{"compound": "reaction CH3C* → CH3* + C* on Al/Cu-terminated η2-CuAl(001) (axes b < c < a)", "method": "rev-vdW-DF2", "remark": "not checked against measurements", "ΔEr (each adsorbed species calculated separately) [eV]": 0.24}
{"compound": "hexagonal La2O3", "space_group": "P-3m1, trigonal", "system": "V_O-Hf_La associate, ground-state configuration in each charge state", "method": "HSE06", "remark": "the supercell may bias an open shell's anisotropy; its two charges lie on unlike sites or axes; a charge isn't stable at this strain; not checked against measurements", "ε(+2/+1) − E_VBM at +2% biaxial (001) strain [eV]": 3.960}
{"compound": "monoclinic ZrO2", "space_group": "P21/c", "system": "H on O's site, threefold O site, charge -1", "method": "r2SCAN", "remark": "sensitive to a small gap between the defect's levels", "bond-stretching force constant k between H and its nearest Zr neighbor [eV/Å²]": 2.0, "bond-stretching force constant between hydrogen and its 2nd closest zirconium atom [eV/Å²]": 2.2, "spring constant for stretching between hydrogen and the 3rd closest zirconium atom [eV/Å²]": 0.8, "bond-stretching force constant k between H and its nearest O neighbor [eV/Å²]": 1.5, "bond-stretching force constant between hydrogen and its 2nd closest oxygen atom [eV/Å²]": 0.9}
{"compound": "Ir(111), with a quarter layer of O in fcc hollows (2×2)", "system": "band of the symmetric Ru-C stretch of CH bonded to two C and Ru (one mode per cell) at the reacting site after the step RuCp2 → Ru(C5H5)* + C5H5*, 1.0 nm² cell", "method": "PBEsol", "remark": "the product may have lower forms", "mean bond length ⟨r⟩ of the stretching bonds [Å]": 2.181}
{"compound": "an N dangling bond (backed by two Ga and one Al) near the interface of Si3N4 on the polar faces of Al0.25Ga0.75N", "system": "0.9 Å into the Al0.25Ga0.75N from interface 2, the N face, (000-1), of Al0.25Ga0.75N against Si3N4, total charge 0, reaction: N-H + H′2 → N-H′ + HH′", "method": "HISS + transition-state theory with a kT/h prefactor", "remark": "one path at one site in one model; not checked against measurements", "log10 of the forward rate constant (s⁻¹) from the ZPE-corrected barrier at 125 °C": -14.6, "log10 of the forward rate constant (s⁻¹) from the ZPE-corrected barrier at 400 °C": -3.2, "log10 of the ZPE-corrected reverse rate constant in s⁻¹ at 125 °C": -14.6, "log10 of the ZPE-corrected reverse rate constant in s⁻¹ at 400 °C": -3.1}
{"compound": "amorphous indium-zinc oxide (1:3 In:Zn)", "system": "Zn atom (bonded to 4 O; 3.00 Å from the defect) at an O vacancy holding two H (charge 0; as two H on metals; the missing O was bonded to 3 In and 1 Zn; nearest metals In at 1.7 Å, Zn at 2.3 Å, In at 2.4 Å, In at 2.7 Å and In at 3.6 Å)", "method": "HSE06 on r²SCAN geometries", "remark": "such values missed their lab check; a learned potential made the glass", "⁶⁷Zn quadrupole coupling constant (C_Q) [MHz]": 21.5}
{"compound": "adsorbate-free α-quartz SiO2(0001) terminated by siloxane bridges", "system": "etch step (*O)2SiF2 + HF(g) + H2O(g) → (*O)SiF3 + *OH + H2O(g) (HF breaking the Si-O back bond, with H2O as the proton's relay; once the site has reacted with 2 HF), lateral cell size: 1.44 nm²", "method": "transition-state theory on r²SCAN+rVV10", "remark": "this method missed its lab check on barriers; the products lie above the transition state", "log base 10 of the per-second reaction rate constant of the adsorbed species at 25 °C": 5.3, "log base 10 of the per-second reaction rate constant of the adsorbed species at 250 °C": 7.3, "log base 10 of the per-second reaction rate constant of the adsorbed species at 600 °C": 8.3}
{"compound": "InAl3As4", "space_group": "P-43m", "system": "Pd on Al's site, an ordered alloy, with the pure elements as reservoirs", "method": "HSE06", "remark": "a hybrid suits this metal reservoir poorly; not checked against measurements", "midgap formation energy [eV]": 2.12, "favoured charge state with the Fermi energy at the middle of the band gap [e]": -1, "charge-state +1 formation energy (EF at the VB maximum) [eV]": 1.94, "charge-state 0 formation energy (EF at the VB maximum) [eV]": 2.36, "charge-state -1 formation energy (EF at the VB maximum) [eV]": 3.19, "charge-state -2 formation energy (EF at the VB maximum) [eV]": 4.71}